Computed values

With DFT (PBEsol), we obtain for tetragonal PtAuZn [#107] an elastic Debye temperature of 226.7 K.
With hybrid DFT (HSE06), we obtain for orthorhombic GeSi9C2 [#25] an elastic Debye temperature of 690.7 K.
Calculations on rhombohedral CdAlSbS [#160] with DFT (r2SCAN) yield an elastic Debye temperature of 262.2 K.
With DFT (PBEsol), we obtain for triclinic Ag2Mg2In2TeSe5 [#1] an elastic Debye temperature of 179.8 K.
With DFT (PBEsol), we obtain for orthorhombic NbMo2Pt [#40] an elastic Debye temperature of 369.2 K.
Calculations on monoclinic strontium scandate [#11] with DFT (r2SCAN) yield an elastic Debye temperature of 530.3 K.
With DFT (LDA), we obtain for rhombohedral RbNaBr2 [#166] an elastic Debye temperature of 176.1 K.
Calculations on orthorhombic Cd2Mg2STe3 [#38] with PET-MAD-S 1.6 (machine-learned potential) yield an elastic Debye temperature of 185.2 K.
Calculations on orthorhombic Ta4Pt [#69] with DFT (PBEsol) yield an elastic Debye temperature of 222.5 K.
Calculations on orthorhombic V5Mo3 [#65] with DFT (PBEsol) yield an elastic Debye temperature of 401.2 K.
With hybrid DFT (HSE06), we obtain for orthorhombic Mo5Pt3 [#65] an elastic Debye temperature of 410.4 K.
With PET-OMat-S (machine-learned potential), we obtain for orthorhombic Ga2Al3P3As2 [#44] an elastic Debye temperature of 418.6 K.
Calculations on rhombohedral Sr2PtSe [#166] with DFT (PBEsol) yield an elastic Debye temperature of 211.1 K.
Calculations on monoclinic PbGeSi [#12] with DFT (PBEsol) yield an elastic Debye temperature of 232.5 K.
Calculations on orthorhombic Mg3SnSe4 [#65] with DFT (PBEsol) yield an elastic Debye temperature of 321.4 K.
Calculations on orthorhombic La3P2Te [#71] with hybrid DFT (HSE06) yield an elastic Debye temperature of 292.7 K.
With DFT (PBEsol), we obtain for tetragonal ZrPdAg2 [#139] an elastic Debye temperature of 248.0 K.
Calculations on BaSeSO6 [R3] with SevenNet-0+D3(BJ) (machine-learned potential) yield an elastic Debye temperature of 140.4 K.
Calculations on orthorhombic LaCuGa [#44] with PET-OMat-S (machine-learned potential) yield an elastic Debye temperature of 230.6 K.
With DFT (PBEsol), we obtain for Mo5Ir [Cmmm] an elastic Debye temperature of 384.6 K.
Calculations on rhombohedral Sr4OSe3 [#166] with DFT (PBEsol) yield an elastic Debye temperature of 253.4 K.
With DFT (PBEsol), we obtain for orthorhombic Zr5Ir [#65] an elastic Debye temperature of 243.2 K.
With DFT (PBEsol), we obtain for tetragonal Cd4ZnS5 [#119] an elastic Debye temperature of 238.8 K.
With MACE-MPA-0+D3(BJ) (machine-learned potential), we obtain for triclinic AgZn2I5 [#1] an elastic Debye temperature of 113.9 K.